r2SCAN molecular dynamics run on reconstruction of clean monoclinic HfO2(001) in which S was then put in place of O at 11.4 per nm², recoil ejection of HfS from the surface, single trajectory, E_recoil = 19.54 eV, HfS with its bridging ligands kicked collectively along the outward normal, 2 Hf–O + 4 Hf–S + 2 S–Hf bonds to the surface, Hf depth 1.36 Å below the top atom, cell area 1.06 nm², 0 K finished: force pulling the HfS back (at 13.79 fs) = 5.17 eV/Å, force pulling the HfS back (at 25.1 fs) = 4.62 eV/Å, force pulling the HfS back (at 39.41 fs) = 3.25 eV/Å, force pulling the HfS back (at 54.77 fs) = 2.81 eV/Å, force pulling the HfS back (at 70.55 fs) = 2.95 eV/Å, force pulling the HfS back (at 86.11 fs) = 3.23 eV/Å